Computed values

Q: What does DFT-PBEsol give for monoclinic Ti4CO5 in C2/m?
A: The formation energy is -2.61 eV per atom.